Simulation summary

crystal; case; functional; remark; result
near-surface F out-diffusion in Mo(111); surface coverage of 5.8 F atoms per nm², 3 per supercell, most weakly adsorbed atom going from its most favorable site no deeper than 2.15 Å to its most favorable surface site, the rest left on the surface; r2SCAN+rVV10 on rescaled rev-vdW-DF2 geometries; "not checked against measurements; a lower route may have been missed"; overall activation energy (no ZPE) 0.36 eV
inward nitrogen diffusion at ScSi(010) (Sc-terminated); b > a > c, N adlayer at 10.3 atoms nm⁻², 6 per cell, its weakest-bound atom from the most stable surface site to the most stable site no deeper than 2.15 Å, other adatoms left on the surface; r2SCAN+rVV10 on rescaled rev-vdW-DF2 geometries; not checked against measurements; overall activation energy (no ZPE) 1.77 eV
fluorinated α-Al2O3(0001), with 15.3 F per nm²; ligand transfer F* + TaCl5 → Cl* + TaFCl4, which hands Cl to a top Al atom (originally bonded to 3 O and 3 F), 1.37 nm² cell; ωB97M-V//r2SCAN+rVV10; "r2SCAN+rVV10 missed its lab check on barriers; a lower path may exist; a surface atom is also pulled from its site; the product has a lower form"; maximum energy climb along the path through desorption, from any state to a later one 2.83 eV
α-cristobalite SiO2(101) with 4.9 single silanols per nm²; "reaction O-H* + InMe2(dmp) → O-InMe(dmp)* + CH4 (first ligand exchange; dmp = 3-dimethylaminopropyl), 1.63 nm² cell"; rev-vdW-DF2//r2SCAN+rVV10; "r2SCAN+rVV10 missed its lab check on barriers; includes a rearrangement after desorption"; largest energy rise from any state to any later state along the reaction coordinate, including product desorption 0.55 eV
amorphous HfOF2; ligand transfer F* + SiCl2(CH3)2 → Cl* + SiFCl(CH3)2, which hands Cl to a top Hf atom (originally bonded to 6 F), 1.39 nm² cell; RPBE//r2SCAN+rVV10; "r2SCAN+rVV10 missed its lab check on barriers; a more strongly bound state lies off this path; one site of one small amorphous model; the barrier may be largely the molecule's release from another site"; maximum energy climb along the path through desorption, from any state to a later one 1.03 eV
inward diffusion of F at the Si-terminated hexagonal MoSi2(10-11) surface; the most weakly bound atom of an adsorbed layer of 9.8 F atoms/nm² (7 per cell), with the others left on the surface, from its most stable site up to 2.15 Å deep to that 2.15 to 4.3 Å deep; BEEF-vdW on rescaled rev-vdW-DF2 geometries; "not checked against measurements; a whole plane shifted sideways, so it may depend on the slab's size"; overall activation energy (no ZPE) 1.13 eV
H diffusion toward the bulk at the (111) face of Ni in its ferromagnetic state; weakest-bound of 5 H adatoms per supercell (10.5 atoms/nm²), from its preferred subsurface site in the top 2.15 Å to its preferred site 2.15 to 4.3 Å below the surface, others still adsorbed; RPBE on rescaled rev-vdW-DF2 geometries; not checked against measurements; overall activation energy (no ZPE) 0.48 eV
inward P diffusion at Cu(100); 1.7 P·nm⁻², most stable surface site → most stable 2.15–4.3 Å subsurface site; BEEF-vdW on rescaled rev-vdW-DF2 geometries; "not checked against measurements; the saddle leads to a state with a displaced host atom"; overall activation energy (no ZPE) 2.84 eV
amorphous GaF3 model; ligand transfer F* + TiCl4 → Cl* + TiFCl3, which hands Cl to a top Ga atom (originally bonded to 5 F), cell area 1.39 nm²; ωB97M-V//r2SCAN+rVV10; "r2SCAN+rVV10 missed its lab check on barriers; a higher saddle may lie on the way; a ligand has nearly transferred in the adsorbed state; a lower path may exist; a more strongly bound state lies off this path; one site of one small amorphous model; the barrier may be largely the molecule's release from another site; the saddle may be that of another motion"; maximum energy climb along the path through desorption, from any state to a later one 0.75 eV
(100) LiF surface; ligand transfer F* + SiHCl(CH3)2 → Cl* + SiHF(CH3)2, which hands Cl to a top Li atom (originally bonded to 5 F), cell area 1.18 nm²; ωB97M-V//r2SCAN+rVV10; "r2SCAN+rVV10 missed its lab check on barriers; the product has a lower form; the saddle covers only part of the step"; maximum energy climb along the path through desorption, from any state to a later one 1.90 eV
H migration (outward) at ZrSi2(021) (Si termination); lattice axes ordered c < a < b, the least strongly bound of 9.8 H/nm² adsorbed atoms (6 per cell), the others staying on the surface, from its preferred site 2.58 to 5.16 Å below the surface up to its preferred site in the top 2.58 Å; RPBE on rescaled rev-vdW-DF2 geometries; not checked against measurements; overall activation energy (no ZPE) 0.25 eV
O out-diffusion at the stepped Ir(211) surface; 5.5 oxygen adatoms per square nanometer (4 per cell), all left on the surface but the most weakly bound, which reaches its best buried site no deeper than 2.15 Å from its best site 2.15 to 4.3 Å down; BEEF-vdW on rescaled rev-vdW-DF2 geometries; not checked against measurements; overall activation energy (no ZPE) 1.92 eV
inward boron diffusion at NiSi2(111) (Si-terminated); 2.0 B nm⁻², initial state: lowest-energy site ≤ 2.58 Å deep, final state: lowest-energy site 2.58–5.16 Å deep; BEEF-vdW on rescaled rev-vdW-DF2 geometries; "not checked against measurements; a host atom moved far off its site; metastable, as a structure with a displaced host atom lies lower; a lower minimum on the outer side makes the barrier from there higher; the saddle leads to a state with a displaced host atom"; overall activation energy (no ZPE) 0.84 eV
S migration (outward) at TaSi2(10-12) (Si termination); sulfur at 1.0 atoms/nm², resurfacing from the most favorable site at most 2.15 Å deep to the most favorable surface site; rev-vdW-DF2; "not checked against measurements; a host atom moved far off its site; metastable, as a structure with a displaced host atom lies over 1 eV lower; a lower route may have been missed"; "overall activation energy (no ZPE) 0.52 eV; ZPE correction to the activation energy -0.02 eV; preexponential factor A at 300 °C 5.8e+12 s⁻¹"
RuAl(110), terrace coverage 1.0 Cl/nm²; etch step *Ru + *Cl → RuCl(g) (the Ru is an adatom, and takes Cl from the terrace), cell area 1.00 nm²; RPBE//r2SCAN+rVV10; "not checked against measurements; its electronic state is in doubt; r2SCAN+rVV10's magnetism here may be an artefact; the open-shell product is less sure"; maximum energy climb along the path through desorption, from any state to a later one 4.65 eV
hydroxylated bixbyite Y2O3(111) surface with a bridging OH density of 3.1 nm⁻²; reaction O-H* + Y(MeCp)3 → O-Y(MeCp)2* + MeCpH (first ligand exchange), surface supercell of 1.94 nm²; HSE06-D3(BJ)//r2SCAN+rVV10; "r2SCAN+rVV10 missed its lab check on barriers; a higher saddle may lie on the way; the path ends above the lowest product, and the step's own rise may be far lower"; overall barrier height, largest energy difference between any state and a later, higher one, counting desorption 1.55 eV